DFT results

formula	symmetry	case	method	remark	result
amorphous Ga-Zn mixed oxide with a molar Ga-to-Zn ratio of 1:5	-	O atom (bonded to 1 Ga and 3 Zn; 3.86 Å from the defect) at interstitial H (charge +1; as a hydroxyl; nearest metals Zn at 2.4 Å, Zn at 2.4 Å, Zn at 2.6 Å, Zn at 2.8 Å and Zn at 2.8 Å)	r²SCAN	not checked against measurements; a learned potential made the glass; includes a lasting rearrangement of the glass; without the cell's charged background, about 0.2 eV higher per unit of positive charge; with the core hole its sign may differ	initial-state O 1s core-level binding energy shift relative to the O average in the defect-free film -0.30 eV; ΔE_B(O 1s, initial state) with respect to the same site in the defect-free cell -0.05 eV
CCHC(O)CHCC adsorbed on Mo(110)	-	-	RPBE//rev-vdW-DF2	the same calculation in rev-vdW-DF2 missed its lab check	E_f [CH4(g)/H2O(g)/H2(g) reference] 7.24 eV
wurtzite AlN	P63mc	Cl on N's site, in its lowest form at each charge	HSE06	not checked against measurements	thermodynamic transition level ε(+1/0) relative to the valence band maximum at a hydrostatic volumetric strain of -1.5% 5.067 eV; thermodynamic transition level ε(+1/0) relative to the valence band maximum at a hydrostatic volumetric strain of +1.5% 5.114 eV; CTL (+1/0) referenced to the valence band edge, -2% in-plane biaxial strain on (001) 4.900 eV; CTL (+1/0) referenced to the valence band edge, +2% in-plane biaxial strain on (001) 5.189 eV; CTL (+1/0) from the valence band edge at -1% strain, [100] uniaxial loading, most favourable orientation 5.081 eV; CTL (+1/0) from the valence band edge at +1% strain, [100] uniaxial loading, most favourable orientation 5.118 eV
Pd single atom + V_Se(top) + V_Se(bottom), same column, in free-standing 1H-MoSe2 monolayer	-	-	RPBE on r2SCAN+rVV10 geometries	not checked against measurements	through-sheet diffusion barrier from where the atom lands 2.83 eV